When an O vacancy with added F near the interface of SiO<sub>2</sub> on relaxed Si<sub>0.25</sub>Ge<sub>0.75</sub>(001) (0.0 Å into the amorphous SiO2 from interface 1) is calculated with HISS (remark: one site in one model; its depth differs with its charge; the same calculation in HSE06 missed its lab check), the thermodynamic charge-state transition energy (+1/0) from the valence band top of Si<sub>0.25</sub>Ge<sub>0.75</sub> is 0.59 eV and the thermodynamic charge-state transition energy (0/-1) from the valence band top of Si<sub>0.25</sub>Ge<sub>0.75</sub> is 0.69 eV.